First-principles data

| Crystal | Space group | Functional | Result |
|---|---|---|---|
| Ba2InNZn | P21/m | r2SCAN+rVV10 | electrons per atom (filled shells, In 5p) 2.8; band centre from the Fermi level (filled shells, In 5p) -1.09 eV; electrons per atom (filled shells, N 2p) 4.7; band centre from the Fermi level (filled shells, N 2p) -1.99 eV |
| Cl6HoKTl2 | R-3 | r2SCAN+rVV10 | electrons per atom (filled shells, Cl 3p) 5.5; band centre from the valence band top (filled shells, Cl 3p) -1.43 eV |
| Cu4Ge4Sm3 | Immm | r²SCAN | electrons per atom (filled shells, Sm 5d) 2.3; band centre from the Fermi level (filled shells, Sm 5d) -2.58 eV; electrons per atom (filled shells, Cu 3d) 9.7; band centre from the Fermi level (filled shells, Cu 3d) -3.12 eV; electrons per atom (filled shells, Ge 4s) 1.4; band centre from the Fermi level (filled shells, Ge 4s) -8.75 eV |
| ullmannite-type PdSbTe | - | r²SCAN | electrons per atom (filled shells, Pd 4d) 9.2; band centre from the Fermi level (filled shells, Pd 4d) -3.70 eV; electrons per atom (filled shells, Sb 5s) 1.8; band centre from the Fermi level (filled shells, Sb 5s) -9.35 eV; electrons per atom (filled shells, Sb 5p) 3.1; band centre from the Fermi level (filled shells, Sb 5p) -3.51 eV |
| Cl2Cs3F5Hg2 | I4/mmm | r2SCAN+rVV10 | electrons per atom (filled shells, F 2p) 5.8; band centre from the valence band top (filled shells, F 2p) -2.39 eV |
| Ba3IrZn2 | Pnma | r²SCAN | electrons per atom (filled shells, Ba 5p) 6.0; band centre from the Fermi level (filled shells, Ba 5p) -14.28 eV; electrons per atom (filled shells, Ir 5d) 8.8; band centre from the Fermi level (filled shells, Ir 5d) -2.13 eV; electrons per atom (filled shells, Zn 3d) 10; band centre from the Fermi level (filled shells, Zn 3d) -7.38 eV |
| KSbF6 | Ia-3 | r²SCAN | electrons per atom (filled shells, K 3p) 6.0; band centre from the valence band top (filled shells, K 3p) -8.40 eV; electrons per atom (filled shells, Sb 5s) 0.6; band centre from the valence band top (filled shells, Sb 5s) -6.34 eV; electrons per atom (filled shells, Sb 5p) 0.8; band centre from the valence band top (filled shells, Sb 5p) -3.28 eV |
| C3MoTi2W | Cm | r²SCAN | electrons per atom (filled shells, Ti 3d) 2.8; band centre from the Fermi level (filled shells, Ti 3d) -3.28 eV; electrons per atom (filled shells, W 5d) 4.8; band centre from the Fermi level (filled shells, W 5d) -3.72 eV; electrons per atom (filled shells, Mo 4d) 5.1; band centre from the Fermi level (filled shells, Mo 4d) -3.45 eV |
| C12H10N2O4SZn | C2/c | r2SCAN+rVV10 | electrons per atom (filled shells, C 2p) 2.8; band centre from the valence band top (filled shells, C 2p) -4.93 eV; electrons per atom (filled shells, O 2p) 5.0; band centre from the valence band top (filled shells, O 2p) -2.83 eV; electrons per atom (filled shells, S 3p) 1.2; band centre from the valence band top (filled shells, S 3p) -6.04 eV |
| Cs3Pa3S8U | R-3m | r2SCAN+rVV10 | electrons per atom (filled shells, Cs 5p) 6.0; band centre from the Fermi level (filled shells, Cs 5p) -10.19 eV; electrons per atom (filled shells, Pa 6d) 2.5; electrons per atom (filled shells, Pa 5f) 1.8; band centre from the Fermi level (filled shells, Pa 5f) -1.20 eV; electrons per atom (filled shells, U 6d) 2.2 |
| B2Fe5Zn2 | Cmce | r²SCAN | electrons per atom (filled shells, Fe 3d) 6.8; band centre from the Fermi level (filled shells, Fe 3d) -2.79 eV; electrons per atom (filled shells, Zn 3d) 10; band centre from the Fermi level (filled shells, Zn 3d) -7.48 eV; electrons per atom (filled shells, B 2p) 2.8; band centre from the Fermi level (filled shells, B 2p) -5.18 eV |
| C19H11Br2NO | P-1 | r2SCAN+rVV10 | electrons per atom (filled shells, N 2p) 3.3; band centre from the valence band top (filled shells, N 2p) -6.18 eV; electrons per atom (filled shells, Br 4p) 5.0; band centre from the valence band top (filled shells, Br 4p) -2.56 eV |
| Bi2La6Mn | P-62m | r2SCAN+rVV10 | electrons per atom (filled shells, La 5d) 2.2; band centre from the Fermi level (filled shells, La 5d) -1.38 eV; electrons per atom (filled shells, La 4f) 0.1; band centre from the Fermi level (filled shells, La 4f) -1.12 eV; electrons per atom (filled shells, Mn 3d) 5.4; band centre from the Fermi level (filled shells, Mn 3d) -3.23 eV |
| AgAu2In3SrY2 | Amm2 | r²SCAN | electrons per atom (filled shells, In 5s) 1.3; band centre from the Fermi level (filled shells, In 5s) -5.63 eV; electrons per atom (filled shells, In 5p) 2.5; band centre from the Fermi level (filled shells, In 5p) -2.34 eV |
| La9In5S21 | R3 | r²SCAN | electrons per atom (filled shells, S 3p) 4.7; band centre from the valence band top (filled shells, S 3p) -1.80 eV |
| ScW4Y | F-43m | r²SCAN | electrons per atom (filled shells, Y 4d) 2.2; band centre from the Fermi level (filled shells, Y 4d) -1.59 eV; electrons per atom (filled shells, Sc 3d) 1.7; band centre from the Fermi level (filled shells, Sc 3d) -1.20 eV; electrons per atom (filled shells, W 5d) 5.0; band centre from the Fermi level (filled shells, W 5d) -1.92 eV |
| FeIrNiW | I-4m2 | r²SCAN | electrons per atom (filled shells, Ir 5d) 7.9; band centre from the Fermi level (filled shells, Ir 5d) -3.96 eV |
| CuMn3Cl8 | C2/m | r2SCAN+U+rVV10 | electrons per atom (filled shells, Cu 3d) 9.4; band centre from the valence band top (filled shells, Cu 3d) -2.48 eV; electrons per atom (filled shells, Mn 3d) 5.2; band centre from the valence band top (filled shells, Mn 3d) -2.93 eV; electrons per atom (filled shells, Cl 3p) 5.6; band centre from the valence band top (filled shells, Cl 3p) -2.79 eV |
| FeS6Ta2 | C2/m | r2SCAN+rVV10 | electrons per atom (filled shells, Fe 3d) 6.5; band centre from the Fermi level (filled shells, Fe 3d) -3.37 eV; electrons per atom (filled shells, Ta 5d) 3.7; electrons per atom (filled shells, S 3p) 4.4; band centre from the Fermi level (filled shells, S 3p) -3.68 eV |
| Cr6RuSi | Pm-3 | r²SCAN | electrons per atom (filled shells, Cr 3d) 5.1; band centre from the Fermi level (filled shells, Cr 3d) -2.39 eV; electrons per atom (filled shells, Ru 4d) 7.3; band centre from the Fermi level (filled shells, Ru 4d) -2.98 eV; electrons per atom (filled shells, Si 3p) 3.1; band centre from the Fermi level (filled shells, Si 3p) -4.43 eV |
| IrPdSnZn | I-4m2 | r²SCAN | electrons per atom (filled shells, Sn 5s) 1.4; band centre from the Fermi level (filled shells, Sn 5s) -9.00 eV; electrons per atom (filled shells, Sn 5p) 2.9; band centre from the Fermi level (filled shells, Sn 5p) -4.85 eV |
| TiMoBi | Cmcm | r2SCAN+rVV10 | electrons per atom (filled shells, Ti 3d) 2.9; band centre from the Fermi level (filled shells, Ti 3d) -1.70 eV; electrons per atom (filled shells, Mo 4d) 5.3; band centre from the Fermi level (filled shells, Mo 4d) -2.31 eV; electrons per atom (filled shells, Bi 6s) 1.8; band centre from the Fermi level (filled shells, Bi 6s) -10.87 eV |
| C3Nb2Ti | C2/m | r²SCAN | electrons per atom (filled shells, Ti 3d) 2.7; band centre from the Fermi level (filled shells, Ti 3d) -3.76 eV; electrons per atom (filled shells, Nb 4d) 3.9; electrons per atom (filled shells, C 2p) 3.3; band centre from the Fermi level (filled shells, C 2p) -4.17 eV |
| Au3CuIn3Pd2 | P-62m | r²SCAN | electrons per atom (filled shells, In 5s) 1.1; band centre from the Fermi level (filled shells, In 5s) -6.49 eV; electrons per atom (filled shells, In 5p) 2.3; band centre from the Fermi level (filled shells, In 5p) -4.01 eV |